PBEsol ΔSCF on r2SCAN+rVV10 geometries predicts that a Mo atom (in Cl3HMoO; bonded to O and 3 Cl, and to 2 O of the surface) of the adsorbed product of the step O-MoCl4* + H2O → O-MoCl3(OH)* + HCl (earlier: MoCl5 binds at O-H and loses Cl as HCl) on hydroxylated monoclinic HfO2 (-111) facet with 2.3 terminal OH and 2.3 μ-OH groups per nm² (coverage 0.76 per nm²) (remark: its lab check passed, but had no case like this; its calibration, in a metal, may not carry over; the product may have lower forms; about the mean of a spin-split line; functionals disagree widely; less sure for a transition metal in a compound) has a core-level Mo 3d5/2 binding energy (from the vacuum level of the adsorbate-free surface, calibrated to one measured line) of 236.46 eV.
PBEsol ΔSCF on r2SCAN geometries predicts that a Mo atom (bonded to 10 Mo at 2.58 to 3.23 Å and 1 Ti at 3.02 Å; bonded to the added Ti; in the electrode's outer plane) at Ti on Al's site (2.3 Å into the amorphous Al2O3 from the electrode's outer plane) in a stack of metal-insulator-metal stack (amorphous Al2O3, Mo(110) electrodes, O excess of 6.2 atoms/nm²) (remark: atoms' shifts narrowly missed their lab check; one small model of the interface; the stack has a lower, rebuilt form; includes a wider rearrangement of the stack; atoms move off their sites) has a core-level Mo 3d5/2 binding energy (from the Fermi level, calibrated to one measured line) of 227.96 eV, a core-level Mo 3d binding-energy shift (relative to the mean line inside the electrode without the defect) of -0.17 eV, an initial-state part of the Mo 3d shift (relative to the mean line inside the electrode without the defect) of -0.08 eV and a final-state (screening) part of the Mo 3d shift (relative to the mean line inside the electrode without the defect) of -0.09 eV.